Calculated properties

Q: What does PBEsol ΔSCF on HSE06 geometries give for a Si atom (bonded to 2 O at 1.58 to 1.59 Å, 1 H at 1.67 Å and 1 Si at 2.34 Å; bonded to the added H; 1.1 Å into the Si from the interface) at a regular Si-Si bond with added H (charge +1; 1.9 Å into the Si from the interface) in a stack of structural model 2 of SiO2 on (001)-oriented Si (remark: atoms' shifts narrowly missed their lab check; one small model of the interface; the frozen core made Si's shifts 12% too large in test molecules)?
A: The defect-induced shift in the Si 2p binding energy of the same atom is 0.89 eV, the initial-state component of the Si 2p CLS vs. the same atom in the defect-free cell is 1.02 eV and the final-state contribution to the Si 2p core-level shift relative to the same atom without the defect is -0.13 eV.